DFT results

r2SCAN meta-GGA run on Pd2HfF8 (C2/m) finished: second-order elastic constant C11 = 98.9 GPa, second-order elastic constant C12 = 28.3 GPa, second-order elastic constant C13 = 31.9 GPa, second-order elastic constant C22 = 191 GPa, second-order elastic constant C23 = 39.2 GPa, second-order elastic constant C33 = 138 GPa
r²SCAN+rVV10 run on C₉H₁₀AgNO₂ (P2₁) finished: average partial charge on silver by Bader partitioning = 0.55 e, average partial charge on carbon by Bader partitioning = 0.19 e, average partial charge on oxygen by Bader partitioning = -1.25 e, average partial charge on nitrogen by Bader partitioning = -1.11 e, average partial charge on hydrogen by Bader partitioning = 0.13 e
r2SCAN meta-GGA run on HgRb₂CsH₅ (I4/mcm) finished: per-atom electron population of the occupied H(1s) states = 1.5, centroid of the occupied H 1s PDOS (E_VBM = 0) = -1.91 eV
r²SCAN+rVV10 run on AgSr₂N (R3m) finished: average Bader volume per Sr atom = 19.8 Å³, average Bader volume per Ag atom = 36.7 Å³, average Bader volume per N atom = 21.2 Å³
r²SCAN shifted to the HSE06 gap run on Cr₃AlZn₂Se₈ (R3̄m) finished: calculated optical absorption onset relative to Eg = 0.41 eV, photon energy at which the direct absorption coefficient reaches 10 μm⁻¹ = 2.40 eV, linear absorption coefficient (direct transitions, 589 nm) = 0.19 per μm, maximum theoretical PV efficiency for a 0.5-micrometer-thick absorber (direct absorption only) = 14.9 %
r2SCAN meta-GGA run on OsZrNa₂O₆ (Fm3̄m) finished: free-carrier plasma energy without interband screening = 2.21 eV, position of the lowest plasmon resonance = 0.79 eV, width of the transparency window above the plasmon = 0.00 eV, solar absorptance of an opaque sample = 64 %, visible light transmission (VLT) through a 10 nm film = 86 %, absorptive part ε2 of the interband dielectric function averaged from 800 to 2500 nm = 8.2
r2SCAN meta-GGA run on Mn₂NiSe₄ (C2/m) finished: average partial charge on nickel by Bader partitioning = 0.62 e, average partial charge on manganese by Bader partitioning = 1.16 e, average partial charge on selenium by Bader partitioning = -0.73 e
r²SCAN+rVV10 run on UFeBa₃S₆ (R3̄c) finished: per-atom electron population of the occupied Ba(5p) states = 6.0, centroid of the occupied Ba 5p PDOS (E_VBM = 0) = -13.09 eV, per-atom electron population of the occupied Fe(3d) states = 6.3, centroid of the occupied Fe 3d PDOS (E_VBM = 0) = -3.53 eV, per-atom electron population of the occupied U(6d) states = 2.5, per-atom electron population of the occupied U(5f) states = 2.9
r2SCAN meta-GGA run on Ta₃PaO₁₀ (Fddd) finished: average Bader volume per Pa atom = 16.5 Å³, average Bader volume per Ta atom = 9.0 Å³, average Bader volume per O atom = 14.6 Å³
r2SCAN meta-GGA run on CaScPt2Zn (I-4m2) (remark: metallic, and in good metals electrons carry most of the heat) finished: electronic thermal conductivity LσT at 300 K (Wiedemann–Franz) = 38 W/(m K), B/G ratio = 3.61, longitudinal speed of sound = 3.89 km/s, transverse sound velocity = 1.75 km/s, vm = 1.97 km/s, θD = 216 K, minimum lattice thermal conductivity = 0.56 W/(m K)
r²SCAN+rVV10 run on CdGdCsS₃ (Cmcm) finished: per-atom electron population of the occupied Cs(5p) states = 6.0, centroid of the occupied Cs 5p PDOS (E_VBM = 0) = -7.47 eV, per-atom electron population of the occupied Gd(5d) states = 1.8, per-atom electron population of the occupied Gd(4f) states = 7.1, centroid of the occupied Gd 4f PDOS (E_VBM = 0) = -3.93 eV, per-atom electron population of the occupied Cd(4d) states = 10
r2SCAN meta-GGA run on Ag2F3 (C2/c) finished: shear modulus G = 12.1 GPa, Young's modulus = 33.8 GPa, Poisson ratio = 0.39, crystallographic density Dx = 6.20 g/cm³, incompressibility K = 40.7 GPa, A^U = 2.4
r2SCAN meta-GGA run on Rh₂Ca₂B (C2/c) finished: calculated Eg = 0.0 eV
r2SCAN meta-GGA run on Fe₃Sc₂Ge (P6₃/mmc) finished: Drude plasma energy ħΩ_p = 0.92 eV, rms electron group velocity at EF = 1.81 ×10⁵ m/s, λ × ρ0 = 109 ×10⁻¹⁶ Ω m², minimum plasma frequency = 0.87 eV, plasma frequency along the direction where it is highest = 1.03 eV, ρλ product along the best axis = 86.0 ×10⁻¹⁶ Ω m²
r²SCAN+rVV10 run on C₄H₈O₂S₂ (P2₁/c) finished: me* = 1.80 m_e
r2SCAN meta-GGA run on Pt₅LaGe₂ (Immm) finished: average partial charge on lanthanum by Bader partitioning = 1.72 e, average partial charge on platinum by Bader partitioning = -0.57 e, average partial charge on germanium by Bader partitioning = 0.56 e